## PbTaNbO6 (space group Cm)
r2SCAN meta-GGA results
static dielectric constant ε_0: 26.9

## KNaRbIrH6 (space group F-43m)
r2SCAN meta-GGA results
remark: doubtful: two programs disagree under PBEsol
static dielectric constant ε_0: 18.8